PBEsol run on ordered AlP0.6As0.4 (Imm2, no. 44) (remark: doubtful) finished: electron effective mass = 0.32 mₑ
r²SCAN run on AlLiSe2 (I-42d, no. 122) finished: total (electronic + ionic) dielectric constant = 6.9
PBEsol run on Sr6Se3TeS2 (C2/m) finished: enthalpy of formation = -2.04 eV atom⁻¹
r²SCAN run on Au2GeSe3 (Cc, no. 9) finished: calculated energy gap = 0.97 eV
SevenNet-0+D3(BJ) (machine-learned potential) run on N2OTi2 (I4/mmm, no. 139) finished: min. optical phonon freq. at Γ (imag. as negative) = 158.2 cm-1
HSE12s+SOC run on In2Ga2AsSb3 (Pmm2) (remark: doubtful: the gap is so narrow that the bands may be crossed or inverted) finished: calculated minimum direct band gap = 0.075 eV
mTASK run on ordered In0.5Ga0.25Al0.25Sb (P-4m2, no. 115) finished: orientationally averaged effective hole mass (harmonic average) = 0.111 mₑ
PBEsol run on BCo2LaSi (I4mm, no. 107) finished: mean atomic volume = 14.4 Å³/atom
PBEsol run on LaNRu2Si2 (I4/mmm, no. 139), under uniaxial strain of -1.5% in the [110] direction (remark: without LO-TO splitting) finished: top zone-centre optical mode = 978 cm-1
HSE06 run on NSbV2 (P6_3/mmc, no. 194), at the lattice parameters of V2NAs finished: average DOS within approximately ±0.2 eV of the Fermi level = 0.783 states/eV per atom
r²SCAN run on CaGaPt2Sr (Imm2, no. 44), (010) biaxial strain, ε = -0.5% finished: mean atomic volume = 22.3 Å³/atom
HISS run on ordered In0.5Ga0.5S0.5Se0.5 (P6_3mc, no. 186) finished: calculated energy gap = 2.01 eV
MACE-MPA-0 (machine-learned potential) run on Sr2IrRuFe2Si4 (C222) (remark: without LO-TO splitting) finished: top zone-centre optical mode = 374 cm-1
rMGGAC run on As3B4Ga2Sb3 (P3m1, no. 156) finished: orientationally averaged effective hole mass (harmonic average) = 0.239 mₑ
rev-vdW-DF2 run on Cd5Se4Te (C2/m) finished: average DOS within approximately ±0.2 eV of the Fermi level = 0.270 states/eV per atom
r²SCAN+D3(BJ)-ATM run on SrCaOTe (P63mc) finished: orientationally averaged effective hole mass (harmonic average) = 0.741 mₑ
PBEsol run on CsSnGaF6 (P1) (remark: doubtful) finished: orientationally averaged effective hole mass (harmonic average) = 2.457 mₑ
HISS run on rutile O2Sn, under uniaxial strain of +1.6% in the [110] direction finished: calculated energy gap = 4.28 eV; vs expt.: unstrained O2Sn (P42/mnm): band gap 3.5 eV (approximate)
r²SCAN+rVV10 run on Se4WZr (P2/m, no. 10), at the lattice parameters of ZrTiSe4 finished: average DOS within approximately ±0.2 eV of the Fermi level = 0.654 states/eV per atom
PET-OMAD-S (machine-learned potential) run on La2Pd2Si (Immm, no. 71) finished: mean atomic volume = 21.5 Å³/atom
MS0 run on FrRb3Te2 (P-4m2, no. 115) finished: mean atomic volume = 55.3 Å³/atom
PBEsol run on BaC2Fe2 (I4/mmm, no. 139), (001) biaxial strain, ε = +3% finished: average DOS within approximately ±0.2 eV of the Fermi level = 0.499 states/eV per atom, E_strain = 26.62 meV per atom, mean in-plane stress σ_∥ (positive = tensile) = 10.32 GPa
PBEsol run on Au6HfPd2Sc3 (I4mm, no. 107) finished: mean atomic volume = 17.5 Å³/atom
HSE12 run on LaS4Sc3 (Pm-3m, no. 221), (001) biaxial strain, ε = +1.5% finished: mean atomic volume = 20.3 Å³/atom
r²SCAN run on GeSi2 (I-4m2), -2% biaxial strain in the (001) plane finished: mean atomic volume = 20.3 Å³/atom
HSE06 run on L21 GdInPd2, (001) biaxial strain, ε_∥ = +2%, ε_⊥ = 0 finished: average DOS within approximately ±0.2 eV of the Fermi level = 0.480 states/eV per atom, spin polarisation near the Fermi level = -4.94 %, maximum site-projected spin moment = 7.122 μ_B, E_strain = 11.01 meV per atom, mean in-plane stress σ_∥ (positive = tensile) = 4.128 GPa
optB86b-vdW run on Ni4MnGe3 (Im-3m) (remark: not the ground state) finished: enthalpy of formation = -0.14 eV atom⁻¹
PBEsol run on Al2Cu4ScTi (P4/mmm, no. 123) finished: average DOS within approximately ±0.2 eV of the Fermi level = 0.297 states/eV per atom, isotropic shear modulus μ (Hill approximation) = 66.85 GPa, isotropic Young's modulus in the Voigt–Reuss–Hill (VRH) scheme = 171.8 GPa, elastic stiffness c11 = 247.1 GPa, elastic stiffness c12 = 44.93 GPa, elastic stiffness c13 = 106.8 GPa
PBEsol run on B5P4Sb (Imm2, no. 44) finished: mean atomic volume = 12.6 Å³/atom
GW (G0W0@HSE06) run on BiCa2O6Sc (R3, no. 146) finished: calculated energy gap = 4.70 eV
PET-MAD-S 1.6 (machine-learned potential) run on KHg2AlS4 (I222) finished: incompressibility = 26 GPa
MACE-MPA-0 (machine-learned potential) run on ordered In0.6Ga0.4As0.8Sb0.2 (R3m, no. 160) finished: min. optical phonon freq. at Γ (imag. as negative) = 27.38 cm-1